DFT results

We ran rev-vdW-DF2//r2SCAN+rVV10 on aniline adsorbed on hydroxylated β-Ga2O3(010), with 5.8 terminal OH and 5.8 bridging OH per nm² (coverage 0.73 per nm², intact) (remark: not checked against measurements) and found that its adsorption energy (negative if bound) is -1.02 eV.
We ran PBE0-D3(BJ)//ωB97X-D3(BJ) on the gas-phase dissociative ionization e⁻ + SiMe(OMe)3 → Si(OMe)3 + CH3⁺ + 2 e⁻ (remark: not checked against measurements) and found that its thermochemical threshold energy at 0 K is 13.99 eV.
When C atoms dispersed at random in the lattice interstices of TiSi₂ [Fddd] (11.9 per 100 lattice sites) is calculated with r2SCAN on PBEsol geometries (remark: a cell changed shape, which a film might not allow), the density of states at the Fermi level is 0.31 states/(eV atom).
When the reaction Ga* + 3 F* + CH3OH(g) → Ga vacancy + GaF2(OCH3)(g) + HF(g) at a top Ga atom (originally bonded to 5 F) on 5-fold site on the GaF₃(01-12) surface (2.01 nm² cell) is calculated with r2SCAN+rVV10 (remark: this method missed its lab check on which materials etch), the overall reaction energy per atom removed is 4.96 eV.
When EtCOOH adsorbed on bare Mo(110) (coverage 0.89 per nm², intact) is calculated with rev-vdW-DF2, the shortest bond from adsorbate C to surface Mo is 2.22 Å.
We ran r2SCAN+rVV10 on SiH4 adsorbed on β-Si3N4(0001) with 6.0 Cl and 6.0 NH per nm² (coverage 0.67 per nm², intact) and found that its net Bader charge on the adsorbate is 0.01 e and its vacuum level shift on adsorption is -0.01 eV.
When the removal of one surface atom as Cu(g) on initially bare Cu(110), after adsorbing 2.8 Cl per nm² (0.72 nm² cell) is calculated with RPBE//r2SCAN+rVV10 (remark: not checked against measurements; an upper bound), the removal energy (at the easiest site found, with any ligands taken from the surface) is 3.29 eV.
When the reaction H* + H* → H2(g) (recombinative desorption) at two bonded surface atoms (Si-H and Si-H) on Si(110) surface covered with adsorbed hydrogen (1.25 nm² cell) is calculated with r2SCAN+rVV10 (remark: this method missed its lab check on barriers), the activation barrier is 2.85 eV and the reverse barrier (from the adsorbed products) is 0.61 eV.
We ran HSE06 on Ba₂Nb₅O₉ [P4/mmm] (r2SCAN structure) and found that its product ρλ of resistivity and mean free path (constant mean free path, along a) is 22.6 ×10⁻¹⁶ Ω m², its product ρλ of resistivity and mean free path (constant mean free path, along c) is 292 ×10⁻¹⁶ Ω m² and its product ρλ of resistivity and mean free path (constant mean free path, from the conductivity's mean over directions) is 32.6 ×10⁻¹⁶ Ω m².
When gaseous ScCp2(NCO) is calculated with PBE0-D3(BJ), the shortest Sc-C distance (centre to ligand) is 2.456 Å, the longest Sc-C distance (centre to ligand) is 2.470 Å, the Sc-N distance (centre to ligand) is 2.039 Å, the intrinsic atomic orbital charge on the central Sc is 1.34 e and the Bader charge on the central Sc is 1.90 e.
When gaseous Rh(C5Me5)(CO)2 (name: dicarbonyl(pentamethylcyclopentadienyl)rhodium) is calculated with PBE0-D3(BJ)//ωB97X-D3(BJ) (remark: not checked against measurements), the vertical ionization energy is 6.74 eV, the adiabatic ionization energy is 6.56 eV, the adiabatic electron affinity is 0.38 eV and the anion vertical detachment energy is 1.11 eV.
When an O atom (bonded to 3 In; 2.58 Å from the defect) at interstitial H (charge +1; as a hydroxyl; nearest metals In at 2.6 Å, In at 2.6 Å, In at 2.7 Å, In at 3.2 Å and In at 3.5 Å) in amorphous In-Ga-Zn oxide (In:Ga:Zn = 4:1:1) is calculated with HSE06 on r2SCAN geometries (remark: such values missed their lab check; a learned potential made the glass; the structure isn't a minimum in HSE06), the quadrupole coupling C_Q of ¹⁷O is 4.59 MHz.
When a Ga atom (bonded to 4 O; 3.65 Å from the defect) at interstitial H (charge -1; as a hydroxyl; nearest metals Ga at 2.5 Å, Zn at 2.7 Å, In at 3.0 Å, In at 3.2 Å and Zn at 3.6 Å) in amorphous InGaZnO4 is calculated with HSE06 on r2SCAN geometries (remark: such values missed their lab check; a learned potential made the glass; metals trap two of the electrons, and in HSE06 such forms are almost never as stable as charge +1; includes a lasting rearrangement of the glass), the quadrupole coupling C_Q of ⁷¹Ga is -9.8 MHz.
We ran ωB97X-D3(BJ) on gaseous ZrF4(py)⁻ (doublet, anion of: tetrafluoro(pyridine)zirconium) and found that its shortest Zr-F distance (center to ligand) is 1.950 Å, its longest Zr-F distance (center to ligand) is 1.982 Å, its Zr-N distance is 2.177 Å, its smallest F-Zr-F angle is 92 degrees, its largest F-Zr-F angle is 173 degrees and its smallest F-Zr-N angle is 86 degrees.
We ran r2SCAN+rVV10 on the reaction Si-CH3 + H2O → Si-OH + CH4 of one molecule with one Si-CH3 bond in hydrogenated a-SiCN containing 39 atom % H (Si₃₆N₂₂C₂₈H₅₄ supercell) (at one 1.86 Å bond picked for a low transition state, with the attacked Si bonded to 3 N and 1 C, and the leaving C to 3 H and 1 Si at angles of 109°, 112° and 113° to the bond) (remark: not checked against measurements; the glass is a bond-switching model) and found that its energy of the molecule beside the bond before it reacts (relative to the free gas and the empty glass) is -0.38 eV.
When randomly distributed Al_Au substitutional defects in AuAl [P2₁/m] (6.0 per 100 lattice sites, or 12% of the Au sites) is calculated with r2SCAN on PBEsol geometries (remark: the perfect host distorts too; a cell changed shape, which a film might not allow), the rough share of the projected density of states at the Fermi level (on Al) is 31 % and the rough share of the projected density of states at the Fermi level (on Au) is 69 %.
We ran r2SCAN ΔSCF on r2SCAN+rVV10 geometries on a C atom (bonded to 3 H and C; one of 2 alike) of intact adsorbed AlMe2(OiPr) on amorphous Al₂O₃ surface with OH at an areal density of 7.2 nm⁻² (coverage 0.90 per nm²) (remark: its lab check passed, but had no case like this; one small patch, and a learned potential made the glass; the surface is metastable, as it has a lower form; a bond of the surface opens) and found that its core-level C 1s binding energy (from the vacuum level of the adsorbate-free surface, calibrated to one measured line) is 289.87 eV.
We ran r2SCAN+rVV10 on a freestanding ZrO₂ membrane with (011) faces and 8 cation layers, derived from the polar oIII polymorph (Pca2_1) (polar axis c, with 2 H2O taken up on each face per 38 Å² cell) (remark: this method missed its lab check; includes the effect of the field from its faces' net charge; it may have no barrier to the lower form; rough, as the bare film leaves this phase; only metastable) and found that its energy change from the bare film (per H2O taken up, negative if favorable) is -1.269 eV.
We ran HSE06 on r2SCAN geometries on an O atom (bonded to 1 In and 2 Ga; to 3 Ga without the defect; 1.52 Å from the defect) at an O vacancy (charge +2; the missing O was bonded to 1 In and 2 Ga; nearest metals Ga at 1.7 Å, Ga at 1.8 Å, In at 2.1 Å, Ga at 3.0 Å and Ga at 3.2 Å) in In-Ga-O in the amorphous phase (In:Ga at. ratio 1:1) (remark: such values missed their lab check; a learned potential made the glass) and found that its quadrupole coupling C_Q of ¹⁷O is 4.20 MHz.
When a Zn atom (neighbours O at 1.82, 1.89 and 1.95 Å; nearest metal Ga at 2.66 Å; 2.43 Å from the defect) at an O vacancy (charge +2; the missing O was bonded to 4 Zn; nearest metals Zn at 2.4 Å, Zn at 2.5 Å, Zn at 2.5 Å, Zn at 2.7 Å and Zn at 3.6 Å) in Ga-Zn-O in the amorphous phase (Ga:Zn at. ratio 1:5) is calculated with r2SCAN ΔSCF (remark: not checked against measurements; a learned potential made the glass; without the cell's charged background, about 0.2 eV higher per unit of positive charge), the core-level Zn 2p binding-energy shift (relative to its element's mean in the defect-free film) is 1.20 eV.
When the reaction O-H* + Ru(tmm)(CO)3 → O-Ru(CO)3(tmm·H)* (Ru(tmm)(CO)3 = tricarbonyl(trimethylenemethane)ruthenium) at a full inhibitor layer of pyridine (bound by pyridine + H* → C5H6N*; 1.4 per nm²), less one molecule per cell, on a-TiO₂ slab with 4.1 surface OH per nm² (1.46 nm² cell) is calculated with r2SCAN+rVV10 (remark: one patch of a glass that a learned potential made), the reacting H-C distance at the transition state is 1.98 Å, the reacting Ru-O distance at the transition state is 2.80 Å, the reacting O-H distance at the transition state is 0.98 Å and the reacting Ru-C distance at the transition state is 3.10 Å.
When polar Pca2₁ Hf₀.₅Zr₀.₅O₂ with cation-site fractions of 12.5% Sc and 12.5% Nb (stress-free, one quasi-random Hf12Zr12Sc4Nb4O64 cell, uniform polarization reversal with oxygen crossing the cation planes, through Pbcm) is calculated with LDA (remark: not checked against measurements), the switching barrier is 131.8 meV per formula unit, the energy of the reversed state relative to the start, with the dopants left in place is 0.7 meV per formula unit and the spontaneous polarization (half the charge switched along c) is 66.4 μC/cm².
We ran PBE0-D3(BJ)//ωB97X-D3(BJ) on Cl⁻ production by DEA to gas-phase SiHF₂Cl with SiHF₂ as the neutral fragment (remark: not checked against measurements) and found that its thermochemical threshold energy at 0 K is 1.37 eV.
When Be-doped rock-salt MgO (1 Be replacing Mg in 16 formula units) ((001) film at +2% biaxial strain, space group Cm) is calculated with PBEsol (remark: not checked against measurements), the strain energy relative to the stress-free cell is 12.4 meV per formula unit and the mean in-plane stress (positive if tensile) is 5.1 GPa.
We ran LAK on r2SCAN geometries on an H atom (neighbours Zn at 1.57 Å (which has 3 O), Ga at 1.82 Å (4 O); nearest O at 2.39 and 2.48 Å; H at 2.25 Å) at an O vacancy holding two H (charge 0; as two H on metals; the missing O was bonded to 1 Ga and 3 Zn; nearest metals Ga at 1.8 Å, Zn at 2.0 Å, Zn at 2.2 Å, Zn at 2.2 Å and Ga at 3.0 Å) in amorphous In-Ga-Zn oxide (In:Ga:Zn = 1:3:2) (remark: such values missed their lab check, which had only other elements; a learned potential made the glass) and found that its quadrupole coupling C_Q of ²H is 0.095 MHz and its field-gradient asymmetry η is 0.11.
We ran r2SCAN+rVV10 on a C atom (bonded to 3 C and Hf; one of 2 alike) of intact adsorbed Hf(MeCp)2Me(OMe) on hydroxylated m-HfO₂(-111) with terminal and bridging OH coverages of 2.3 and 2.3 nm⁻² (coverage 0.76 per nm²) and found that its shortest bond length C-C is 1.41 Å, its longest bond length C-C is 1.49 Å, its bond length C-Hf is 2.61 Å and its height above the adsorbate-free surface's top heavy atom is 2.6 Å.
When CH₃C(CH)C(CH₂)CH₃* + O* -> CH₃C(CH)C(CH)CH₃* + OH* on Ru (10-11) is calculated with harmonic transition-state theory on RPBE//rev-vdW-DF2, the log10 of the forward rate constant in s⁻¹ (200 °C, per site at unit coverages) is 1.4, the log10 of the forward rate constant in s⁻¹ (300 °C, per site at unit coverages) is 3.6, the log10 of the forward rate constant in s⁻¹ (400 °C, per site at unit coverages) is 5.1 and the log10 of the backward rate constant in s⁻¹ (300 °C, per site at unit coverages) is 3.9.
We ran PBEsol on a Mo adatom on Ir(100) (remark: the same calculation in r2SCAN+rVV10 missed its lab check on barriers) and found that its hopping diffusion barrier in the easiest direction is 1.366 eV and its barrier for exchange with a surface atom is 1.138 eV.
When an O atom (neighbours Zn at 1.89 Å (which has 3 O), Zn at 1.99 Å (3 O), Zn at 2.03 Å (4 O), Zn at 2.31 Å (5 O), In at 2.64 Å (6 O); 2.53 Å from the defect) at an O vacancy (charge +1; the missing O was bonded to 3 Zn; nearest metals Zn at 1.7 Å, Zn at 1.8 Å, Zn at 2.1 Å, Zn at 2.9 Å and Zn at 3.2 Å) in In-Zn-O in the amorphous phase (In:Zn at. ratio 1:2) is calculated with r²SCAN (remark: a learned potential made the glass; it may ionize in a larger cell; this form is never the stable one in HSE06), the net s spin on the atom (in its PAW sphere) is 0.004 electrons and the net p spin on the atom (in its PAW sphere) is 0.057 electrons.
We ran LAK on r2SCAN geometries on diamond-cubic Si (Fd-3m) with 3.12% of its atoms replaced by Bi (1.5×10²¹ cm⁻³) (periodic array of neutral dopants, at the undoped r2SCAN lattice, no spin-orbit coupling) (remark: not checked against measurements) and found that its dopant scattering potential for electrons (rms matrix element times cell volume, between states 1.15 Å⁻¹ apart and 0.13 eV from the band edge) is 61 eV Å³.
When a Ga atom (bonded to 4 O; 3.38 Å from the defect) at interstitial H (charge -1; as H on metal; nearest metals Ga at 1.6 Å, Zn at 2.5 Å, Ga at 2.7 Å, In at 2.9 Å and In at 3.3 Å) in amorphous In-Ga-Zn oxide (In:Ga:Zn = 1:4:1) is calculated with r²SCAN (remark: not checked against measurements; a learned potential made the glass; usually not the lowest form at this charge; without the cell's charged background, about 0.2 eV higher per unit of positive charge; with the core hole its sign may differ), the initial-state Ga 1s binding-energy shift (relative to its element's mean in the defect-free film) is 0.10 eV and the initial-state Ga 1s binding-energy shift (relative to the same atom without the defect) is 0.10 eV.
We ran ωB97X-D3(BJ) on gaseous Nb(NtBu)Br⁺ (doublet, cation of: bromo(tert-butylimido)niobium) and found that its Nb-N distance is 1.692 Å, its Nb-Br distance is 2.372 Å and its Br-Nb-N angle is 105 degrees.